Crystal & Symmetry & System & Functional & Remark & Result \\
\hline
tetragonal Sr$_{2}$CaGaN$_{3}$ & No. 123 & +3.6% [110]/[001] shear strain & SOGGA & without LO-TO splitting & highest zone-center phonon frequency 806 cm⁻¹ \\
rhombohedral Mg$_{2}$CdZn$_{2}$Se$_{5}$ & No. 160 & lattice fixed to that of Mg$_{2}$CdZn$_{2}$S$_{5}$ & vdW-DF-cx & - & theoretical band gap 1.58 eV \\
orthorhombic Mo$_{2}$PtAg & No. 25 & - & DFT (PBEsol) & - & density of states within about 0.2 eV of the Fermi level 0.584 states/eV per atom; mean Fermi velocity 3.805 10⁵ m/s; shear modulus (Hill average) 100.3 GPa; Young's modulus (Hill average) 265.5 GPa; Drude plasma energy (mean over directions) 4.460 eV; resistivity times mean free path, ρλ (mean over directions) 12.38 10⁻¹⁶ Ω m² \\
trigonal SrCoO$_{6}$Cl & No. 149 & - & PET-OMat-S (machine-learned potential) & without LO-TO splitting & highest zone-center phonon frequency 712 cm⁻¹ \\
InAl5AsSb5 & P3m1 & -1.5% biaxial strain in the (11-20) plane & DFT (PBEsol) & - & theoretical smallest direct gap 0.429 eV \\
pyrochlore Lu$_{2}$V$_{2}$O$_{7}$ & No. 227 & -1.2% uniaxial deformation along [110] & r2SCAN meta-GGA & without LO-TO splitting & highest zone-center phonon frequency 764 cm⁻¹ \\
orthorhombic Cu$_{2}$CdGeS$_{2}$Se$_{2}$ & No. 42 & - & HSE06 hybrid DFT & - & mean electron effective mass 0.14 electron masses \\
tetragonal Ba$_{4}$Ge$_{3}$O$_{10}$ & No. 139 & -0.75% uniaxial deformation along [110] & rigid-ion Morse (force field) & - & volume 13.0 Å³ per atom \\
trigonal Cd$_{4}$Zn$_{2}$Se$_{5}$Te & No. 156 & at 0.5 GPa & SevenNet-0 (machine-learned potential) & - & volume 28.4 Å³ per atom \\
rhombohedral Hg$_{2}$Zn$_{3}$STe$_{4}$ & No. 160 & - & HSE06 hybrid DFT & - & formation energy -0.47 eV per atom \\
Nb11Os & Immm & at 6 GPa & optPBE-vdW & - & density of states within about 0.4 eV of the Fermi level 1.097 states/eV per atom \\
cubic zirconium trialuminide & - & - & r²SCAN+SOC & - & density of states within about 0.2 eV of the Fermi level 0.434 states/eV per atom; mean Fermi velocity 7.440 10⁵ m/s \\
monoclinic Ca$_{2}$N$_{2}$H & No. 15 & lattice fixed to that of Ba$_{2}$N$_{2}$H & PET-OMat-S (machine-learned potential) & - & lowest optical phonon at the zone centre (negative if imaginary) -80.99 cm⁻¹ \\
triclinic BaCaGe$_{4}$S$_{10}$ & No. 1 & - & r2SCAN meta-GGA & - & theoretical band gap 1.18 eV \\
cubic PtIrCu$_{2}$ & No. 225 & lattice fixed to that of PtAgCu$_{2}$ & PBEsol+SOC & doubtful & density of states within about 0.2 eV of the Fermi level 1.583 states/eV per atom; largest spin moment on one atom 0.068 μB; largest orbital moment on one atom, in size 0.022 μB \\
InGeSn4Te6 & C2/m & - & DFT (PBEsol) & - & density of states within about 0.4 eV of the Fermi level 0.260 states/eV per atom; shear modulus (Hill average) 25.62 GPa; Young's modulus (Hill average) 65.19 GPa; highest zone-centre vibration of the computed cell 138.3 cm⁻¹; Poisson's ratio (Hill average) 0.272; longitudinal speed of sound in a polycrystal 3.514 km/s \\